* KTlBi (space group C2/m): r²SCAN formation energy -0.34 eV/atom
* CsIr2P2 (space group I4/mmm): r²SCAN formation energy -0.77 eV/atom